1. Sn3Si3N8 (Pm), B substituting for Si (site 1 of 3), 1 in 6: optB86b-vdW total magnetization of the cell 0.999 μ_B, largest single-site spin moment (m_max) 0.190 μ_B
2. ordered In0.5Ga0.5Se (No. 160): PBE+D3(BJ) directionally averaged hole effective mass (harmonic mean) 0.120 mₑ, G_VRH 17.51 GPa, VRH Young's modulus 43.71 GPa, elastic tensor component C11 75.40 GPa, elastic tensor component C12 21.63 GPa
3. NbWMoC3 (No. 38): PBE computed band gap 0.00 eV
4. Ru2Al3(001) slab (No. 139), d_slab = 7.1 Å: LDA (remark: doubtful: the k-mesh, or the interpolation on it, may be too coarse) vacuum work function 3.51 eV